DFT results

According to rev-vdW-DF2, a neutral Te monovacancy (V_Te) in CdSnSeTe [R3m] (28-atom supercell, referenced to the pure elements) has a defect formation enthalpy ΔH_f of 1.3 eV.
According to BEEF-vdW, PdCuSn4 [Fmmm] has a density of states within about 0.4 eV of the Fermi energy of 0.423 states/eV per atom.
At the OFR2 level, Mo3VS6Se2 [Pm] shows a density of states within about 0.4 eV of the Fermi energy of 0.323 states/eV per atom.
According to WC, the (1 1 1) K2Po surface [Fm-3m] (9.6 Å slab) has an IP of 3.5 eV.
According to PBEsol, the (1 0 0) ZrVSe4 surface [P2_1] (11.1 Å slab) (remark: doubtful: the cells may differ in a second way, such as a distortion that only some of them made, so their differences needn't come from the stated change) has a density of states within about 0.2 eV of the Fermi energy of 0.476 states/eV per atom, a spin polarization ratio near the Fermi energy of 61.43 % and a maximum local spin moment of 0.956 μB.
According to SG4, Sn3Ge3Se4Te2 [Cm] (remark: doubtful: it includes the strain energy of another functional's geometry) has a formation energy of -0.3 eV/atom.
According to HISS+SOC, the (11-20) surface of ZrMo2SiC4 [P3m1] (3.4 Å film) (remark: doubtful: it includes the strain energy of another functional's geometry) has a surface energy σ of 2.1 J/m2.
At the vdW-DF2 level, Ag substituting for Mg (site 1 of 2) in Mg3Cd3Zn2S8 [P-4] (1 in 6) shows a substitutional energy of 3.9 eV.
According to HSE06, a P substitutional on Sn (P_Sn) (6-fold site) in a sheet of Sn2O3 (1 in every 12 substituted) (remark: doubtful: the run may have ended in a false, metastable or unconverged electronic or spin state) has a calculated largest gap near E_F of 2.082 eV, a total magnetization of the cell of 0.000 μB and a maximum local spin moment of 0.000 μB.
According to r2SCAN, a Sb substitutional on Si (Sb_Si) in Cu2ZnSiSe2Te2 [C2] (1 in every 4 substituted) has a substitutional energy of 1.1 eV.
According to r2SCAN, SrFe2O6 [P-31m] has an average volume per atom of 12 Å³/atom.
According to vdW-DF-C09, an isolated sheet of GaTeSiAs [P3m1] (4 layers thick) (remark: doubtful) has a calculated band gap of 0.2 eV.
According to r2SCAN+rVV10, the (0 0 1) inverse trirutile Cr2TeO6 surface (4.6 Å slab) has a conduction band minimum below the vacuum level of 3.8 eV.
At the r2SCAN level, the (0 0 1) NiCu3 surface [Pmmn] (12.9 Å slab) shows a mean nearest-neighbour distance of 2.465 Å, a film thickness (nucleus to nucleus) of 11.28 Å and a minimum interatomic distance of 2.426 Å.
According to PBEsol, K4SrCd3Bi4 [I-42m] has an aggregate shear-wave velocity V_S of 1.346 km s⁻¹ and a Debye temperature derived from elastic moduli of 135.9 K.
According to OFR2, VSnS2Se2 [P2/m] has a density of states within about 0.2 eV of the Fermi energy of 0.585 states/eV per atom, a spin polarization ratio near the Fermi energy of 60.02 % and a maximum local spin moment of 1.052 μB.
At the MS-PBEl level, a Pd substitutional on Co (Pd_Co) in B2 CoGa (1 in every 16 substituted) shows a density of states within about 0.4 eV of the Fermi energy of 0.475 states/eV per atom, a spin polarization ratio near the Fermi energy of 24.70 %, a total magnetization of the cell of 7.912 μB and a maximum local spin moment of 0.745 μB.
According to HSE06, a (110)-oriented slab of HfPd2Sn (thickness: approx. 9 Å) has a vacuum work function of 4.2 eV.
At the HSE06 level, P substituting for O (site 1 of 6) in Y4Zr3O12 [P-1] (1 in 24) shows a calculated largest gap near E_F of 2.047 eV, a calculated gap between the highest occupied and lowest unoccupied levels of 1.730 eV, a total magnetization of the cell of 1 μB and a maximum local spin moment of 0.430 μB.
At the HSE06 level, Cs2KMoBrCl5 [I4mm] shows a net magnetization of 0.3 μB/atom.
At the PET-OMat-S (machine-learned potential) level, the (11-20) surface of ZnHfN2 [P3m1] (9.7 Å film) shows a surface energy σ of 1.5 J/m2.
According to MACE-MPA-0 (machine-learned potential), Cs2NaMnH6 [P-3m1] has an elastic constant C44 of 4.38 GPa, a polycrystalline Poisson's ratio ν (Hill average) of 0.314, a longitudinal acoustic velocity (polycrystalline average) of 3.340 km s⁻¹, an aggregate shear-wave velocity V_S of 1.738 km s⁻¹ and a Debye temperature derived from elastic moduli of 217.6 K.
At the PBEsol level, the (1 1 0) Mg5HfAg4 surface [P4/mmm] (8.9 Å slab) shows a density of states within about 0.2 eV of the Fermi energy of 0.554 states/eV per atom.
According to r2SCAN, Ca2Mg3Ir [P63/mmc] has an a-axis lattice constant of 5.922 Å, a cell parameter along the c axis of 9.184 Å, a density of 4.111 g/cm^3, a mean nearest-neighbour distance of 2.965 Å and a minimum interatomic distance of 2.797 Å.
According to PBEsol, the (11-20) AuIn2SnBi surface [P3m1] (9.0 Å slab) has a surface energy σ of 0.6 J/m2.
At the vdW-DF2 level, BaPt2Sb2 [C2/m] shows a density of states within about 0.2 eV of the Fermi energy of 0.567 states/eV per atom.
At the r2SCAN level, a neutral Ba monovacancy (V_Ba) in Ba2SrB2O6 [C2/m] (33-atom host supercell) shows an avg. 1NN radial relaxation around the defect (+ outward, − inward) of 0.242 Å and a maximum host-atom displacement of 0.754 Å.
At the PBEsol level, a neutral H interstitial (H_i) in TaIrCoAl [R3m] (32-atom supercell, referenced to the pure elements) shows a defect formation enthalpy ΔH_f of 0.6 eV.
According to HISS, a neutral In vacancy (4-fold site) in MgIn5Se8 [I-4m2] (28-atom cell) has a density of states within about 0.4 eV of the Fermi energy of 0.445 states/eV per atom.
At the PBEsol level, a neutral W-on-Ta antisite (site 3 of 3) in Ta5WAl2C4 [P-3m1] (48-atom cell, from the pure elements) shows a defect formation enthalpy ΔH_f of 1.8 eV.
According to SevenNet-l3i5 (machine-learned potential), Hg substituting for Ga (site 2 of 2) in Ga3BP4 [P-4m2] (1 in 12) has a substitutional energy of 1.7 eV.
At the revTPSS level, ZnBa2CuO4 [P4/mmm] shows a density of states within about 0.4 eV of the Fermi energy of 0.097 states/eV per atom.